monoclinic Ni5O8 (C2/m), (1 0 0) facet, 9.0 Å film; r²SCAN+rVV10 (remark: not the ground state); ionization potential (IP) 5.51 eV
tetragonal Fe3PtNi3 (I4mm), copper substitutional on nickel (next to 8 Fe and 4 Ni), 1 in 15; PBEsol; electronic DOS in a window of about ±0.4 eV centered on the Fermi energy 1.144 states/eV per atom; DOS spin polarization near EF -37.74 %; net magnetic moment of the simulation cell (spin only) 48.53 μB; maximum atom-resolved spin moment 2.687 μB
rhombohedral K3LaBr6 (R-3), (11-20) facet, 16.5 Å film; PBEsol; calculated lowest direct bandgap 3.190 eV
Mn3Al10 (P63/mmc), Ag substituting for Mn, 1 in 6; LDA (remark: doubtful: it includes the strain energy of another functional's geometry); substitution energy 1.38 eV
orthorhombic Sc2S2Te (Immm); HSE06; atomic volume 25.1 Å3/atom
hexagonal CdSnS2 (P63mc), (10-10) facet, 14.1 Å film; HISS (remark: doubtful: the cells may differ in a second way, such as a distortion that only some of them made, so their differences needn't come from the stated change); ionization potential (IP) 5.53 eV
tetragonal La2Y2Sn2O (I4/mmm), neutral yttrium vacancy, 35-atom cell, from the pure elements; PBEsol; E_form 1.38 eV
Ca3Mg2Al7, (100) film, about 14 Å thick (on the ordered crystal's own axes), with Cd for the outermost Al; PBEsol (remark: doubtful: a label or description may not fit the structure that was computed); electronic DOS in a window of about ±0.2 eV centered on the Fermi energy 0.486 states/eV per atom
hexagonal ScS (P63/mmc), (11-20) facet, 5.4 Å film; HSE06; work function 2.71 eV
tetragonal PdCu6 (P4/mmm); r2SCAN; atomic volume 13.0 Å3/atom
orthorhombic MnPt2Ni5 (Pmmm), silver substitutional on nickel (site 2 of 4), 1 in 20; SOGGA11; electronic DOS in a window of about ±0.4 eV centered on the Fermi energy 1.476 states/eV per atom; DOS spin polarization near EF -9.36 %; net magnetic moment of the simulation cell (spin only) 22.95 μB; maximum atom-resolved spin moment 3.001 μB
Al (Fm-3m), (001) surface, 6.0 Å film; LDA; work function 4.54 eV; vs expt.: work function = 4.41 eV (fcc, (001) face)
PtNi3Al6 (P3m1), (11-20) surface, 4.1 Å film; r2SCAN; average nearest-neighbour interatomic distance 2.427 angstrom; film thickness (nucleus to nucleus) 2.190 angstrom; shortest interatomic distance d_min 2.376 angstrom
hexagonal VAl5 (P6322), (10-10) facet, 12.6 Å film; PBEsol+DMFT; max. long-lived d moment (PM state) 3.099 μB; largest instantaneous d-shell magnetic moment 3.368 μB
trigonal NbS (P-3m1), fluorine substitutional on sulfur, 1 in 18; TM; electronic DOS in a window of about ±0.4 eV centered on the Fermi energy 0.611 states/eV per atom
orthorhombic V6WGe (Amm2), neutral germanium-on-vanadium antisite defect (site 1 of 4), 32-atom cell, from the pure elements; BEEF-vdW (remark: doubtful: it includes the strain energy of another functional's geometry); E_form -0.79 eV
monoclinic Sr2GaSbP (P21/m), (1 0 0) facet, 13.9 Å film; r2SCAN; work function 2.87 eV
monoclinic Ni2Fe2Co2Pd (Pm); r2SCAN; electronic DOS in a window of about ±0.4 eV centered on the Fermi energy 0.891 states/eV per atom; DOS spin polarization near EF -70.67 %; maximum atom-resolved spin moment 2.889 μB
orthorhombic CrRh2 (Cmcm), (0 1 0) facet, 13.7 Å film; HSE06; electronic DOS in a window of about ±0.2 eV centered on the Fermi energy 0.856 states/eV per atom
triclinic BaCaCuO3 (P-1), lead substitutional on barium, 1 in 6; HISS; electronic DOS in a window of about ±0.4 eV centered on the Fermi energy 0.089 states/eV per atom
cubic V7Ru (Im-3m); r2SCAN; electronic DOS in a window of about ±0.4 eV centered on the Fermi energy 1.265 states/eV per atom
MgMn2Cl6 (C2/m), sheet, 2 layers; r2SCAN (remark: not the ground state); magnetization M 1.11 μB per atom
rhombohedral Y4Pd2Ag (R-3m), (10-11) facet, 12.6 Å film; BLYP (remark: doubtful: it includes the strain energy of another functional's geometry); surface energy 0.89 J m⁻²
orthorhombic SrLa7 (Immm), (0 1 0) facet, 11.4 Å film; MS1; calculated VBM–CBM gap 0.00 eV
rhombohedral VSn3S8 (R-3m); PBEsol; length of lattice vector a 7.335 angstrom; c 17.09 angstrom
orthorhombic Mn2CoPdNi4 (Pmmm), iron substitutional on cobalt, 1 in 4; r2SCAN (remark: doubtful: the cell isn't fully relaxed); electronic DOS in a window of about ±0.4 eV centered on the Fermi energy 0.573 states/eV per atom; DOS spin polarization near EF -39.68 %; net magnetic moment of the simulation cell (spin only) 50.31 μB; maximum atom-resolved spin moment 3.753 μB
tetragonal CaPt2ZnSi (P4/nmm), neutral zinc vacancy, 30-atom cell, from the pure elements; HSE06 (remark: doubtful: it includes the strain energy of another functional's geometry); E_form 1.41 eV
monoclinic Mg2Zn2STe3 (Pm), neutral zinc vacancy (site 2 of 2), 32-atom cell; HSE06; calculated maximum bandgap in the neighbourhood of the Fermi energy 2.010 eV; calculated gap between the highest occupied and lowest unoccupied levels 0.145 eV; maximum atom-resolved spin moment 0.317 μB
tetragonal Zr3Fe (P4/mmm), (1 1 0) facet, 9.0 Å film; PBEsol; surface energy 1.68 J m⁻²
Ca3Al2P4 (C2/c), Ga substituting for Al, 1 in 8; r2SCAN; length of lattice vector a 12.63 angstrom; lattice constant b 9.825 angstrom; c 6.458 angstrom; mean dopant-site bond length (CN = 4) 2.395 angstrom; per-atom volume change ΔV/V0 0.031 %
PdCl2, neutral palladium-on-chlorine antisite defect in a sheet, 36-atom cell; r2SCAN; net magnetic moment of the simulation cell (spin only) 1 μB; maximum atom-resolved spin moment 0.341 μB
Mg2HgSe3 (Cc), (010) surface, 12.7 Å film; r2SCAN; surface energy 0.37 J m⁻²